## In6Te3Se2S, sheet
DFT (PBEsol) results
remark: doubtful
E_vac − E_CBM: 4.13 eV